Simulation summary

## B2 Li4 O9 Si2 [P1]
r²SCAN results
formation energy: -2.66 eV/atom

## ScMgZr2 intermetallic [P4/mmm]
r²SCAN results
formation energy: 0.06 eV/atom

## N1 Na2 O2 V1 [C2/c]
r2SCAN+rVV10 results
formation energy: -1.89 eV/atom

## niobium beryllium boride Nb3Be2B2 [Immm]
r²SCAN results
formation energy: -0.61 eV/atom

## UTiV2O10 [Fddd]
r²SCAN results
formation energy: -2.90 eV/atom

## Al1 In1 O6 Te1 [P312]
HSE results
formation energy: -1.80 eV/atom

## lithium lutetium magnesium silicide LiLuMg2Si2 [P-3m1]
r²SCAN results
formation energy: -0.39 eV/atom

## Ga1 O8 Rb1 Se2 [P321]
r²SCAN results
formation energy: -1.17 eV/atom

## lithium tantalum sulfide LiTa2S4 [P-3m1]
r²SCAN results
formation energy: -1.35 eV/atom

## sodium silver rhenium oxide Na2AgRe3O12 [C2/c]
r2SCAN+rVV10 results
formation energy: -1.81 eV/atom

## I3 N1 Zn1 Zr1 [Pmmn]
r2SCAN+rVV10 results
formation energy: -1.15 eV/atom

## SrMg5Sn3 intermetallic [Cmcm]
r²SCAN results
formation energy: -0.34 eV/atom

## As2 B1 K1 Li2 [I4/mmm]
r2SCAN+rVV10 results
formation energy: -0.50 eV/atom

## potassium lutetium sulfide KLuS2 [R-3m]
HSE06+D3 results
formation energy: -2.16 eV/atom

## LaZrN2 [R-3m]
r2SCAN+rVV10 results
formation energy: -1.84 eV/atom

## cesium lithium cobalt bromide Cs2LiCoBr6 [P-3m1]
r2SCAN+rVV10 results
formation energy: -1.41 eV/atom

## LiPt2Zn intermetallic [P4/mmm]
r²SCAN results
formation energy: -0.63 eV/atom

## RbClF4 [P4/m]
r²SCAN results
formation energy: -1.51 eV/atom

## orthorhombic CuS [Cmcm]
GGA-PBE results
formation energy: -0.20 eV/atom
measured: CuS (covellite, P63/mmc): formation enthalpy = -0.275 eV/atom (298.15 K)

## Lu2Mg2Ir [I4/mmm]
r2SCAN+rVV10 results
formation energy: -0.46 eV/atom

## I2 S1 Zr2 [P-3m1]
GGA-PBE results
formation energy: -1.15 eV/atom

## rubidium sulfide Rb2S5 [C2]
r2SCAN+rVV10 results
formation energy: -0.71 eV/atom

## lithium magnesium antimonide Li4MgSb [P6/mmm]
GGA-PBEsol results
formation energy: -0.37 eV/atom

## scandium molybdenum oxide Sc2MoO6 [P321]
r2SCAN+U results
formation energy: -3.05 eV/atom